Simulation summary

- tetragonal Li2BaGeTe4 (I-42m, No. 121): r2SCAN+rVV10 shortest Ge–Te distance 2.58 angstrom, shortest Li–Te distance 2.83 angstrom, shortest Ba–Te distance 3.56 angstrom
- triclinic SrAsS3 (P1, No. 1): r2SCAN+rVV10 shortest As–S distance 2.15 angstrom, shortest Sr–S distance 2.96 angstrom
- monoclinic Nd(NO3)(SO4)·3H2O (P2_1/m, No. 11): r2SCAN+rVV10 shortest H–O distance 0.97 angstrom, shortest N–O distance 1.23 angstrom, shortest S–O distance 1.47 angstrom, shortest Nd–O distance 2.42 angstrom
- orthorhombic ZrWMo (Imma, No. 74): r²SCAN nearest-neighbour spacing d(Mo–Mo) 2.68 angstrom, shortest W–Mo distance 2.69 angstrom, shortest Zr–W distance 3.15 angstrom
- monoclinic Ag2PbNiCl8 (P2/m, No. 10): r2SCAN+U+rVV10 shortest Ni–Cl distance 2.39 angstrom, shortest Ag–Cl distance 2.53 angstrom, shortest Pb–Cl distance 2.72 angstrom
- monoclinic La6Rh3Pt (P2_1/m, No. 11): r²SCAN shortest La–Rh distance 2.77 angstrom, shortest La–Pt distance 3.01 angstrom
- triclinic KCdGeAs2 (P-1, No. 2): r2SCAN+rVV10 nearest-neighbour spacing d(Ge–Ge) 2.43 angstrom, shortest Ge–As distance 2.44 angstrom, shortest Cd–As distance 2.64 angstrom, shortest K–As distance 3.29 angstrom
- cubic UOs2Zn20 (Fd-3m, No. 227): r²SCAN shortest Os–Zn distance 2.50 angstrom, nearest-neighbour spacing d(Zn–Zn) 2.62 angstrom, shortest U–Zn distance 3.06 angstrom
- LaTiSbO6 (P-31c): r²SCAN shortest Ti–O distance 1.97 angstrom, shortest Sb–O distance 1.98 angstrom, shortest La–O distance 2.46 angstrom
- LaHfTaN3 (P21/m): r²SCAN shortest Ta–N distance 2.15 angstrom, shortest Hf–N distance 2.26 angstrom, shortest La–N distance 2.50 angstrom
- orthorhombic MgZn5Al (Pnma, No. 62): r²SCAN nearest-neighbour spacing d(Zn–Zn) 2.47 angstrom, shortest Zn–Al distance 2.51 angstrom, shortest Mg–Zn distance 2.92 angstrom
- Cr3Si-type Nb3Al: r²SCAN nearest-neighbour spacing d(Nb–Nb) 2.59 angstrom, shortest Nb–Al distance 2.90 angstrom